DFT results

According to LAK on r²SCAN geometries, an O atom (neighbours Ga at 1.79 Å (which has 3 O), Ga at 1.90 Å (5 O), Ga at 2.21 Å (5 O); 2.64 Å from the defect) at an O vacancy holding one H (charge 0; as H on metal; the missing O was bonded to 3 Ga; nearest metals Ga at 1.1 Å, Ga at 1.8 Å, Ga at 3.0 Å, Ga at 3.5 Å and Ga at 3.7 Å) in non-crystalline Ga2O3 (remark: a learned potential made the glass; this form is never the stable one in HSE06) has a net s spin on the atom (in its PAW sphere) of 0.005 electrons and a net p spin on the atom (in its PAW sphere) of 0.094 electrons.
At the HSE06 on r²SCAN geometries level, an O atom (neighbours Ga at 1.88 Å (which has 4 O), Zn at 1.92 Å (4 O), Ga at 1.94 Å (4 O), Ga at 2.34 Å (5 O); 2.44 Å from the defect) at an O vacancy holding two H (charge +1; as two H on metals; the missing O was bonded to 2 In and 2 Zn; nearest metals In at 2.0 Å, In at 2.2 Å, Zn at 2.2 Å, Zn at 2.3 Å and Ga at 3.4 Å) in amorphous InGaZnO4 of low density (5.24 g/cm³) (remark: a learned potential made the glass; this form is never the stable one in HSE06) shows a net s spin on the atom (in its PAW sphere) of 0.003 electrons and a net p spin on the atom (in its PAW sphere) of 0.088 electrons.
According to HSE06 on r²SCAN geometries, an O atom (neighbours Zn at 1.95 Å (which has 4 O), Zn at 2.06 Å (4 O), In at 2.19 Å (5 O), In at 2.23 Å (6 O); 2.4 Å from the defect) at interstitial H (charge 0; as H on metal; nearest metals Zn at 1.8 Å, In at 2.3 Å, In at 2.8 Å, Zn at 3.0 Å and Ga at 3.1 Å) in amorphous oxide with a metal composition of In:Ga:Zn = 3:1:2 (remark: a learned potential made the glass; the structure isn't a minimum in HSE06; this form is never the stable one in HSE06) has a net s spin on the atom (in its PAW sphere) of 0.006 electrons and a net p spin on the atom (in its PAW sphere) of 0.068 electrons.
At the r²SCAN level, an O atom (neighbours Ga at 1.84 Å (which has 4 O), Zn at 1.86 Å (3 O), Zn at 1.95 Å (4 O); 3.68 Å from the defect) at an O vacancy holding one H (charge 0; as H on metal; the missing O was bonded to 1 In, 1 Ga and 2 Zn; nearest metals Ga at 1.8 Å, Zn at 2.3 Å, In at 2.5 Å, Zn at 2.5 Å and Ga at 3.4 Å) in amorphous oxide with a metal composition of In:Ga:Zn = 1:1:2 (remark: a learned potential made the glass; this form is never the stable one in HSE06) shows a net s spin on the atom (in its PAW sphere) of 0.005 electrons and a net p spin on the atom (in its PAW sphere) of 0.073 electrons.